Formula	Space group	Case	Theory	Remark	Result	experiment
InGaAlP3	No. 44	(010) surface, 8.0-Å-thick slab	PBEsol	-	computed smallest direct gap 1.500 eV	-
RhMnS4	No. 14	-	PET-OMat-S (machine-learned potential)	without LO-TO splitting	top optical phonon 406 cm-1	-
HfCoNiSi2	No. 119	neutral silicon on the cobalt site (Si_Co), 25-atom host supercell	PBEsol	doubtful	net spin moment of the cell 1.106 μB	-
rutile GeO2	P42/mnm	(001) surface, 5.8 Å film	revTPSS	-	electron affinity 5.77 eV	-
Li4PCl	No. 166	(11-20) surface, 4.2-Å-thick slab	PBE0@PBE	-	computed band gap 3.08 eV	-
ordered Ge0.5Si0.5O2	No. 14	(001) surface, 4.7-Å-thick slab	LAK	-	computed smallest direct gap 5.327 eV	-
Rb5CuSe3	P31m	Te substituting for Se, 1 in 9	PBE	-	substitution energy 0.22 eV	-
ordered Cd0.5Hg0.5CaS2	No. 156	phosphorus replacing sulfur (P_S) (next to 1 Ca and 3 Cd), doped with 25% phosphorus	PBE	-	computed gap between filled and empty levels 0.000 eV	-
Sc2In2AlGaN6	No. 25	cadmium replacing indium (Cd_In) (site 2 of 2), on 1 of 4 sublattice sites	AM05	doubtful: it includes the strain energy of another functional's geometry	substitution energy 1.33 eV	-
ordered In0.4Ga0.4Al0.2As	No. 160	-	PBEsol	-	lattice constant a 4.123 Å; lattice constant c 50.66 Å; density 5.147 g/cm³; mean distance to the nearest neighbour 2.486 Å; shortest distance between two atoms 2.443 Å	-
scheelite hafnium germanate	-	-	PBEsol	-	lattice constant a 4.867 Å; lattice constant c 10.48 Å; density 8.432 g/cm³; mean distance to the nearest neighbour 1.849 Å; mean distance from Hf to its 8 nearest neighbours 2.185 Å	a = 4.85, c = 10.5 Å (scheelite)
InSbTe3	No. 160	2D form, thickness of 3 layers	PBE+D3(BJ)	doubtful	density of states within about 0.2 eV of the Fermi level 0.149 states/eV per atom	-
HfVS4	No. 12	2D form, thickness of 2 layers	r²SCAN+D3(BJ)	-	work function 6.15 eV	-
ordered Zr0.5Ti0.5O2	No. 51	(100) surface, 5.8-Å-thick slab	PBEsol	-	ionization energy 6.45 eV	-
ordered Cd0.75Zn0.25S0.25Se0.75	No. 160	-	r²SCAN+D3(BJ)-ATM	-	computed widest gap near the Fermi level 1.180 eV; computed gap between filled and empty levels 1.180 eV	-
ordered CuGa0.5In0.5O2	No. 164	neutral indium vacancy defect (Vac_In), 32-atom host supercell	PBEsol	-	net spin moment of the cell 2.999 μB; largest spin moment on one atom 0.223 μB	-
LaCuAl3	No. 107	-	PBE+D3(BJ)	-	computed band gap 0.00 eV	-
β-Si3N4	P63/m	(0001) surface, 7.2 Å film	RPBE	-	ionization energy 5.57 eV	-
ordered Si0.5Ge0.5	No. 15	(010) surface, 11.8 Å slab, dangling bonds saturated with H	HSE06@PBE	-	computed band gap 1.56 eV	Si0.5Ge0.5 (alloy, amorphous): optical gap 1.43 eV (film, hydrogenated a-Si,Ge:H, about 50 at.% Ge, magnetron sputtered, Tauc plot)
Y3ScO6	No. 146	-	r2SCAN	-	lattice constant a 5.677 Å; lattice constant c 14.81 Å	-
HgP4	No. 14	(010) surface, 15.6-Å-thick slab	r2SCAN	-	electron affinity 4.43 eV	-
hexagonal zinc metatitanate	-	(0001) surface, 9.2-Å-thick slab	HSEsol	-	electron affinity 2.59 eV	-
SrTiO3 (STO)	No. 123	vanadium replacing titanium, 25% V doping, +1.5% biaxial strain in the (001) plane	r2SCAN	-	net spin moment of the cell 1 μB; largest spin moment on one atom 0.715 μB	-
GeSi3C3Sn	No. 156	lead replacing germanium (Pb_Ge), on 1 of 4 sublattice sites	PET-OMat-S (machine-learned potential)	-	substitution energy 1.24 eV	-